compound  system  functional  remark  isotropic ¹⁷⁷Hf hyperfine coupling a [MHz]  axial ¹⁷⁷Hf hyperfine coupling b (A∥ = a + 2b) [MHz]
ferroelectric orthorhombic HfO2  (Zr_{Hf}–C_{O}) defect complex, charge -1, spin 1/2, on the O site with 4 Hf at a mean 2.18 Å, about C1 symmetry, nucleus: Hf with 7 O at 2.04 to 2.25 Å, 4.22 Å from the atom with the most spin  r2SCAN on HSE06 geometries  this charge is never the stable one; the electron may be partly the host's own; the isotropic part lacks core polarization  9.88  0.58